Calculations on a free-standing (11-20) film of 6 cation layers cut from α (corundum, R-3c) Ga2O3 (indexed on a 5.0 × 5.0 × 13.4 Å cell, with 2 H2O taken up on each face per 39 Å² cell) with LDA on r2SCAN+rVV10 geometries (remark: not checked against measurements) yield an energy relative to the bulk β (C2/m) phase and free H2O at 0 K of 13.3 meV per cation and an energy of the crystal that it was cut from relative to the bulk β (C2/m) phase of -6.1 meV per cation.